Calculated properties

Within PBEsol, ordered Mg0.5Zn0.5La2O4 (Cmmm) is found to have a mean separation ⟨d⟩ between zinc and its 4 closest neighbors of 1.955 Å.
CdMg3S3Se3Zn2 (Cm) was studied in PBE, where its mean separation ⟨d⟩ between zinc and its 4 closest neighbors equals 2.434 Å and its mean separation ⟨d⟩ between cadmium and its 4 closest neighbors equals 2.624 Å.
Within PBE, MgZn3Ge2Si2N8 (P1) is found to have a mean separation ⟨d⟩ between zinc and its 4 closest neighbors of 2.076 Å.
ordered Mg0.2Zn0.4Cd0.4O (Cm) was studied in PBEsol, where its mean separation ⟨d⟩ between zinc and its 4 closest neighbors equals 1.979 Å and its mean separation ⟨d⟩ between cadmium and its 4 closest neighbors equals 2.183 Å.
Within PBEsol, BeCdTe3Zn (Cc) is found to have a mean separation ⟨d⟩ between zinc and its 4 closest neighbors of 2.627 Å and a mean separation ⟨d⟩ between cadmium and its 4 closest neighbors of 2.786 Å.
Within PBEsol, ordered Zn0.5Cd0.5SiO3 (Cm) is found to have a mean separation ⟨d⟩ between zinc and its 4 closest neighbors of 1.951 Å and a mean separation ⟨d⟩ between cadmium and its 4 closest neighbors of 2.209 Å.
HgMg3S4Se2Zn2 (Cm) was studied in r2SCAN, where its mean separation ⟨d⟩ between zinc and its 4 closest neighbors equals 2.396 Å and its mean separation ⟨d⟩ between magnesium and its 4 closest neighbors equals 2.487 Å.
Within PBEsol, MgZnS2 (Cm) is found to have a mean separation ⟨d⟩ between zinc and its 4 closest neighbors of 2.330 Å and a mean separation ⟨d⟩ between magnesium and its 4 closest neighbors of 2.441 Å.
Within PBE, Cd2MgO6Zn3 (Cm) is found to have a mean separation ⟨d⟩ between zinc and its 4 closest neighbors of 2.017 Å.